Computed values

[DFT (r2SCAN)] LiPaCu2P2 [P-3m1]: ρ = 7.77 g/cm3, energy relative to competing phases = 57 meV atom⁻¹, E_coh = 4.47 eV/atom, total DOS at the Fermi energy = 0.23 per eV per atom
[DFT (r2SCAN)] Ba3Fe2RuO9 [R3m]: ρ = 6.33 g/cm3, energy relative to competing phases = 13 meV atom⁻¹, E_coh = 5.36 eV/atom
[DFT (r2SCAN)] Ba3Fe2O8 [C2]: ρ = 5.37 g/cm3, energy relative to competing phases = 16 meV atom⁻¹, E_coh = 5.14 eV/atom
[DFT (r2SCAN)] LuYFe3Co [R3m]: ρ = 8.51 g/cm3, energy relative to competing phases = 25 meV atom⁻¹, E_coh = 4.63 eV/atom, total DOS at the Fermi energy = 0.27 per eV per atom
[r2SCAN+U] MgFeOF3 [Cc]: ρ = 3.83 g/cm3, energy relative to competing phases = 55 meV atom⁻¹
[HSEsol] TmAgSn2Te4 [Cmmm]: ρ = 7.26 g/cm3, energy relative to competing phases = 42 meV atom⁻¹
[r2SCAN+rVV10] Hg2PO3F [Ibam]: ρ = 6.85 g/cm3, energy relative to competing phases = -14 meV atom⁻¹, E_coh = 3.75 eV/atom
[DFT (r2SCAN)] corrugated-layer LiFeO2: ρ = 4.40 g/cm3, energy relative to competing phases = 40 meV atom⁻¹, E_coh = 4.87 eV/atom [experiment: LiFeO2 (cubic, Fm-3m): density 4.368 g/cm³ (single crystal)]
[DFT (r2SCAN)] Sm2Rh2Sn [P4/mbm]: ρ = 9.53 g/cm3, energy relative to competing phases = 60 meV atom⁻¹, total DOS at the Fermi energy = 0.70 per eV per atom
[r2SCAN+U] MgMn2O4 [I41/a]: ρ = 4.35 g/cm3
[r2SCAN+U] Sr2MnNF5 [C2/m]: ρ = 4.87 g/cm3, energy relative to competing phases = 365 meV atom⁻¹
[r2SCAN+rVV10] antiperovskite Mg3PN: ρ = 2.75 g/cm3, energy relative to competing phases = 13 meV atom⁻¹, E_coh = 3.66 eV/atom
[DFT (r2SCAN)] NbNiOs2 [P4/mmm]: ρ = 15.79 g/cm3, E_coh = 6.99 eV/atom, total DOS at the Fermi energy = 0.724 per eV per atom
[DFT (PBE)] LuVGe [I4/mmm]: ρ = 8.85 g/cm3, energy relative to competing phases = 69 meV atom⁻¹, E_coh = 4.94 eV/atom, total DOS at the Fermi energy = 0.94 per eV per atom
[DFT (r2SCAN)] Ba2Rh9Cd2Zn6 [R-3m]: ρ = 9.25 g/cm3, energy relative to competing phases = 101 meV atom⁻¹, E_coh = 3.65 eV/atom, total DOS at the Fermi energy = 0.69 per eV per atom
[r2SCAN+rVV10] LiAs2F7 [Imm2]: ρ = 3.55 g/cm3, E_coh = 3.79 eV/atom
[DFT (r2SCAN)] BeV2N4 [I-42d]: ρ = 3.82 g/cm3, energy relative to competing phases = 237 meV atom⁻¹, E_coh = 5.44 eV/atom
[DFT (r2SCAN)] TiTcSi [P4/nmm]: ρ = 6.38 g/cm3, energy relative to competing phases = 384 meV atom⁻¹, E_coh = 5.72 eV/atom, total DOS at the Fermi energy = 1.10 per eV per atom
[DFT (r2SCAN)] InGaTe2 [R3m]: ρ = 5.28 g/cm3, energy relative to competing phases = 28 meV atom⁻¹, E_coh = 2.88 eV/atom
[r2SCAN+rVV10] LaAl(BO3)2 [C2], spin-restricted: ρ = 4.01 g/cm3, E_coh = 6.87 eV/atom
[DFT (r2SCAN)] O3-NaCoO2: ρ = 5.10 g/cm3, energy relative to competing phases = -52 meV atom⁻¹, E_coh = 4.46 eV/atom
[r2SCAN+rVV10] HfGeTe [P4/nmm]: ρ = 9.90 g/cm3, energy relative to competing phases = 18 meV atom⁻¹, E_coh = 5.19 eV/atom, total DOS at the Fermi energy = 0.12 per eV per atom [experiment: density 9.88 g/cm³ (tetragonal, X-ray density)]
[DFT (PBE)] Rb2NaAgTe2 [P-4m2]: ρ = 4.34 g/cm3, energy relative to competing phases = 0 meV atom⁻¹, E_coh = 2.48 eV/atom
[DFT (PBE)] double perovskite La2MgZrO6: ρ = 6.00 g/cm3, energy relative to competing phases = 17 meV atom⁻¹, E_coh = 6.79 eV/atom
[DFT (PBE)] alabandite (MnS): ρ = 4.28 g/cm3, energy relative to competing phases = 123 meV atom⁻¹, E_coh = 4.01 eV/atom [experiment: density 4 g/cm³ (α, cubic, 298 K), cohesive energy 185 kcal/mol (six-coordinate structure)]
[DFT (r2SCAN)] PtBe5 [F-43m]: ρ = 7.53 g/cm3, E_coh = 4.60 eV/atom
[DFT (r2SCAN)] Rb3ZnP2H [Cm]: ρ = 2.75 g/cm3, E_coh = 2.26 eV/atom
[DFT (r2SCAN)] AcSI [R-3m]: ρ = 5.36 g/cm3, energy relative to competing phases = -40 meV atom⁻¹, E_coh = 4.85 eV/atom
[r2SCAN+rVV10] Rb3K2I5 [C2/m]: ρ = 3.11 g/cm3, energy relative to competing phases = 56 meV atom⁻¹, E_coh = 2.81 eV/atom
[DFT (r2SCAN)] NaAu2 [Fd-3m]: ρ = 11.46 g/cm3, energy relative to competing phases = -76 meV atom⁻¹, E_coh = 3.03 eV/atom, total DOS at the Fermi energy = 0.25 per eV per atom
[DFT (r2SCAN)] LiNiIr2 [Imm2]: ρ = 14.76 g/cm3, energy relative to competing phases = 35 meV atom⁻¹, E_coh = 5.25 eV/atom, total DOS at the Fermi energy = 0.77 per eV per atom
[DFT (r2SCAN)] Ti3Pb [P63/mmc]: ρ = 7.66 g/cm3, E_coh = 4.36 eV/atom, total DOS at the Fermi energy = 0.74 per eV per atom